Simulation summary

- one H2O molecule on free-standing graphene with a four-atom hole (one C and its three neighbours), at the transition state for passing through: r²SCAN+rVV10 distance of its centre of mass from the sheet's mid-plane 0.00 Å, lateral distance of its centre of mass from the defect's centre 0.03 Å, acute angle between the line from the molecule's O to the mean of its H and the sheet's normal 90 degrees, Bader charge of the molecule 0.02 e, shortest distance from the molecule's O to the sheet's C 2.26 Å, shortest distance from the molecule's H to the sheet's C 2.04 Å